ZrO₂(100) (polar orthorhombic hafnia structure) covered by TiN(001); r²SCAN+rVV10 (remark: this method failed a lab check: a work of adhesion's change between two substrates); contact angle θ 90.6 °
PbZrO₃(001)/Ge(110) interface; r²SCAN+rVV10 with HSE06 band edges; VBO (PbZrO₃ relative to Ge) -2.53 eV; CBO (PbZrO₃ relative to Ge) 0.331 eV